Calculations on the (001) surface of Ga$_2$Al$_2$GeO$_8$ (C2/m) (thickness t = 22.9 Å) with r2SCAN+D3(BJ) (remark: doubtful: it includes the strain energy of another functional's geometry) yield a surface energy of 1.8 J/m2. With DFT-PBEsol, we obtain for a neutral Ta vacancy (site 2 of 3) in HfTaCN (P1) (24-atom cell) a mean outward shift of the defect site's first shell of neighbours of 0.073 Å and a largest shift of a host atom of 0.121 Å. With DFT-PBEsol, we obtain for a neutral S-on-Se antisite defect (site 1 of 2) in a sheet of Hf$_3$S$_4$Se$_2$ (supercell size: 27 atoms) (remark: doubtful) an electron affinity of 5.0 eV. With DFT-r2SCAN, we obtain for the (010) surface of TaW (P2/m) (thickness t = 20.4 Å) a surface energy of 3.0 J/m2.